Simulation summary

P63/mmc Ru(0001) on R-3m RbHoS2(0001)
functional: r2SCAN+rVV10
minimum atom–atom distance between film and substrate: 3.40 Å
interface dipole: 3.34 eV